| Compound | Space group | Method | Remark | Net moment [μB/atom] |
|---|---|---|---|---|
| MoV3O6 | Ia-3 | r2SCAN+U | the magnetic order is undecided | 0.15 |